gas-phase ion-pair formation e⁻ + SiH(vinyl) → Si(vinyl)⁺ + H⁻ + e⁻ by B2GP-PLYP-D3(BJ)//ωB97X-D3(BJ) (remark: not checked against measurements) → thermochemical threshold Eth(0 K) 9.39 eV
gas-phase DEA pathway from TiCl₃(NH₂) to the fragment anion NH₂⁻ and its neutral counterpart TiCl₃ by CCSD(T)//ωB97X-D3(BJ) (remark: not checked against measurements; some of this molecule's thresholds have a large triples correction) → thermochemical threshold Eth(0 K) 2.82 eV
F-atom loss on electron ionization of gaseous XeF₂ (products: XeF⁺ + F + 2 e⁻) by B2GP-PLYP-D3(BJ)//ωB97X-D3(BJ) (remark: not checked against measurements) → thermochemical threshold Eth(0 K) 12.78 eV
Cl-atom loss on electron ionization of gaseous Se(SiH₃)Cl (products: Se(SiH₃)⁺ + Cl + 2 e⁻) by PBE0-D3(BJ)//ωB97X-D3(BJ) (remark: not checked against measurements) → thermochemical threshold Eth(0 K) 11.65 eV